Simulation summary

Crystal & Space group & Case & Method & Remark & Compression modulus [GPa] \\
\hline
NbRhCu2Ni2 & Imm2 & - & r²SCAN & - & 226 \\
L12 Cu$_{3}$Ag & Pm$\bar{3}$m & at the lattice parameters of PdCu$_{3}$ & HSE & - & 150 \\
Zr$_{8}$C$_{4}$O & P$\bar{4}$m2 & - & SevenNet-0 (machine-learned potential) & - & 148 \\
Ba2AuP & R3m & - & N12 & - & 26 \\
LiAuPd$_{6}$ & P4/mmm & - & GGA-PBEsol & - & 168 \\
LuMg$_{5}$ & P4/mmm & - & PET-MAD-S 1.6 (machine-learned potential) & - & 40 \\
RhFeLa$_{2}$Ge$_{4}$ & Amm2 & - & MACE-MPA-0 (machine-learned potential) & - & 81 \\
MgCdS2 & P4/mmm & - & r²SCAN & - & 82 \\
CuPd$_{2}$Hf & P4/mmm & - & PET-MAD-S 1.6 (machine-learned potential) & - & 137 \\
Sn$_{3}$Pd$_{8}$ & C2/m & - & SevenNet-0 (machine-learned potential) & doubtful: it relaxed to a cell whose proportions differ from the given one's by over 8% & 139 \\
IrRbS$_{2}$ & P$\bar{3}$m1 & - & GGA-PBEsol & - & 78 \\
Ga$_{2}$In$_{3}$P$_{4}$As & I$\bar{4}$m2 & - & GFN1-xTB (tight binding) & - & 68 \\